Simulation summary

We ran PBEsol+DMFT at 600 K with a fixed double counting on KN12Ni2SrTi8 (space group C2/m) (double counting: fixed, bands: pbesol, kelvin: 600) and found that its proportion of states on the magnetic ions at the poorer edge of the DMFT band gap, defined as 0 if the gap is absent or set by a broad band is 0.00 %.
When B3Ru5Ti2 (space group Pnma) is calculated with r2SCAN meta-GGA, the density ρ is 8.95 g/cm3, the E_coh is 6.56 eV per atom and the electronic DOS g(EF) is 0.38 per eV per atom.
We ran r2SCAN meta-GGA on Si6Sn (space group P-1) and found that its density ρ is 3.11 g/cm3, its energy relative to competing phases is 59 meV/atom and its E_coh is 4.41 eV per atom.
We ran HSE06 hybrid DFT on CaIO6Sc (space group P-31c) and found that its calculated minimum vertical gap between the valence and conduction bands is 4.86 eV.
When θ-CuGa2 (space group P4/mmm) is calculated with r2SCAN meta-GGA, the compression modulus is 96 GPa.
We ran r2SCAN meta-GGA on Al31C6 (space group R-3) (no spin) and found that its enthalpy of formation is 0.0 eV per atom.
When CmSI (space group P21/c) is calculated with r2SCAN+rVV10, the compression modulus is 48 GPa.
We ran r2SCAN+U on CdFe2HfO6 (space group Pbcm) and found that its enthalpy of formation is -2.2 eV per atom.
We ran r2SCAN meta-GGA on CrMn3Nb12 (space group Fm-3) and found that its shear modulus μ is 82 GPa and its modulus of elasticity is 209 GPa.
When Sn2W3 (space group P21/m) is calculated with r2SCAN meta-GGA, the enthalpy of formation is 0.1 eV per atom.
When CeLiO2 (space group P4/mmm) is calculated with r2SCAN meta-GGA, the density ρ is 6.18 g/cm3, the energy relative to competing phases is 123 meV/atom, the E_coh is 5.71 eV per atom and the electronic DOS g(EF) is 0.17 per eV per atom.
We ran r2SCAN meta-GGA on FeNi2Re (space group Cmcm) and found that its magnetic moment is 0.0 Bohr magnetons per atom.